Computed values

Formula  Case  Theory  Remark  Franck–Condon (vertical) transition level from charge +1 to 0, above Ev of a-ZrO2 [eV]  E_relax after vertical transition (+1 → 0) [eV]  Franck–Condon (vertical) transition level from charge 0 to +1, above Ev of a-ZrO2 [eV]  E_relax after vertical transition (0 → +1) [eV]  ΔQ (+1/0) [amu^½ Å]
near-interface oxygen vacancy in a-ZrO2/a-SiO2  4.0 Å into the amorphous ZrO2 from interface 2, at a site bonded to 3 Zr  HSE06 hybrid DFT  one site in one model; this method missed its lab check; includes rebonding  4.39  0.87  2.60  0.92  3.9